r2SCAN predicts that YPd4P2 (space group Pnma) has a mean net atomic charge of Y from Bader analysis of 1.85 e, a mean net atomic charge of Pd from Bader analysis of -0.27 e and a mean net atomic charge of P from Bader analysis of -0.38 e.
r2SCAN gives La6AlSi2 (space group Immm) a mean net atomic charge of La from Bader analysis of 0.84 e, a mean net atomic charge of Al from Bader analysis of -1.90 e and a mean net atomic charge of Si from Bader analysis of -1.56 e.